1. BeZnSe2 in Pm: DFT (r2SCAN) ΔHf -0.86 eV/atom
2. Al3Ru3CoV in R-3m: DFT (r2SCAN) ΔHf -0.64 eV/atom
3. MgCu14O16 in P-1: r²SCAN+U+rVV10 ΔHf -0.88 eV/atom
4. FeMnSb in F-43m: DFT (r2SCAN) ΔHf 0.01 eV/atom
5. SiTeS in P21/c: r²SCAN+rVV10 ΔHf -0.39 eV/atom
6. Hf6C2N5 in P-3m1: DFT (r2SCAN) ΔHf -1.46 eV/atom
7. Hf5Pa3Sr2N10 in C2/m, treated as non-magnetic: DFT (r2SCAN) ΔHf -1.72 eV/atom
8. LaBa2CsGe4 in Pmmn: DFT (r2SCAN) ΔHf -0.61 eV/atom
9. orthorhombic Y2TiO5 in Pnma: hybrid DFT (HSE06) ΔHf -3.60 eV/atom
10. yttrium hafnate pyrochlore: DFT (r2SCAN) ΔHf -3.83 eV/atom
11. Sn2InRh2Sb in Fmm2: DFT (r2SCAN) ΔHf -0.37 eV/atom
12. In4PbTe3 in I4/mcm: r²SCAN+rVV10 ΔHf -0.27 eV/atom
13. CdCu2Si2P4 in I-4: r²SCAN+rVV10 ΔHf -0.05 eV/atom
14. Mg8Ni12Ge4C in R3m, no spin: DFT (r2SCAN) ΔHf -0.25 eV/atom
15. NaLiMgSiTe4 in Pc: hybrid DFT (HSE06) ΔHf -0.71 eV/atom
16. Cu3Ta5 in I4/mcm: DFT (r2SCAN) ΔHf 0.17 eV/atom
17. LiCuSiS3 in Cc: r²SCAN+rVV10 ΔHf -0.88 eV/atom
18. GaSmN in P4/nmm: DFT (r2SCAN) ΔHf -1.11 eV/atom
19. CdF2·2H2O in C2221: r²SCAN+D4 ΔHf -1.52 eV/atom
20. NiNdB in P4/nmm: r²SCAN+rVV10 ΔHf -0.40 eV/atom
21. Ti12Hf in P-6, treated as non-magnetic: DFT (r2SCAN) ΔHf 0.01 eV/atom
22. Ti7Hf15RhBiO48 in Cmm2: r²SCANh ΔHf -3.40 eV/atom
23. dicalcium ferrite in Ima2: DFT (r2SCAN) ΔHf -2.42 eV/atom [experiment: Ca2Fe2O5 (Pnma): formation enthalpy -2.4462 eV/atom (298 K)]
24. NiGeO6H6 in P-1: r²SCAN+U ΔHf -1.32 eV/atom
25. NiNaRbAs2 in Cmcm: hybrid DFT (HSE06) ΔHf -0.51 eV/atom
26. MoPt3 in C2/m: DFT (r2SCAN) ΔHf -0.31 eV/atom
27. Ti4BaO3N3 in I4/mmm: DFT (r2SCAN) ΔHf -2.55 eV/atom
28. AgCs2Cl3 in Pnma: r²SCAN+rVV10 ΔHf -1.79 eV/atom
29. Sr6ZrO8 in Fm-3m: DFT (r2SCAN) ΔHf -3.17 eV/atom
30. Mo6Ga3N4 in P-6m2: DFT (r2SCAN) ΔHf -0.34 eV/atom
31. TlNiDy in P-62m: DFT (r2SCAN) ΔHf -0.39 eV/atom
32. KSi2Se4 in C2/m: r²SCAN+rVV10 ΔHf -0.67 eV/atom